formula & system & functional & mean length of the Bi atom's bonds to the host (in the second atomic layer) [Å] & mean length of the Bi atom's bonds to the host (in the top atomic layer, without that site's H) [Å] \\
\hline
H-terminated Si(001)-(2×1) under −3.0% biaxial strain & neutral Bi atom on Si's site, 2.22 nm² surface cell & r2SCAN+rVV10 & 2.69 & 2.69 \\